Calculated properties

Cu2ZrS3 [C2/m]; DFT-PBEsol; polycrystalline shear modulus in the Voigt-Reuss-Hill approximation 23.89 GPa; polycrystalline Young's modulus (Hill) 63.41 GPa; Poisson's ratio (Hill) 0.327; longitudinal acoustic velocity (polycrystalline average) 4.389 km/s; transverse acoustic velocity v$_T$ in polycrystalline form 2.226 km/s
Hf2Sn2SeS [P4mm]; DFT-PBEsol; polycrystalline shear modulus in the Voigt-Reuss-Hill approximation 40.28 GPa; polycrystalline Young's modulus (Hill) 107.9 GPa; C$_{11}$ 177.8 GPa; C$_{12}$ 89.30 GPa; C$_{13}$ 56.67 GPa; C$_{33}$ 245.5 GPa
lithium indium oxide [R-3m]; MACE-MPA-0+D3(BJ) (machine-learned potential); polycrystalline shear modulus in the Voigt-Reuss-Hill approximation 51.65 GPa; polycrystalline Young's modulus (Hill) 132.9 GPa; C$_{11}$ 230.8 GPa; C$_{12}$ 85.75 GPa; C$_{13}$ 44.19 GPa; C$_{33}$ 154.3 GPa
Li$_3$Lu$_2$ScPt$_3$Pb$_3$ [Imm2]; PET-OMAD-S (machine-learned potential); polycrystalline shear modulus in the Voigt-Reuss-Hill approximation 36.01 GPa; polycrystalline Young's modulus (Hill) 95.90 GPa; Poisson's ratio (Hill) 0.332; longitudinal acoustic velocity (polycrystalline average) 3.421 km/s; transverse acoustic velocity v$_T$ in polycrystalline form 1.717 km/s; elastic Debye temperature θ$_D$ 217.2 K